r2SCAN predicts that SrPb5Te6 in C2/m has a shortest Sr nearest-neighbour distance of 3.315 angstrom and a longest Sr–neighbour distance in the first coordination sphere of 3.321 angstrom.